crystal  functional  minimum adsorbate–surface Mo–N distance [Å]  nearest-neighbour distance from adsorbate Mo to surface Mo [Å]  minimum adsorbate–surface P–Mo distance [Å]  minimum adsorbate–surface F–Mo distance [Å]  max. Mo-P bond length (adsorbate) [Å]  max. F-P bond length (adsorbate) [Å]
Mo(PF₃)₃/β-Mo₂N(001) (mixed Mo/N termination)  rev-vdW-DF2  2.07  2.69  3.10  2.36  2.33  1.72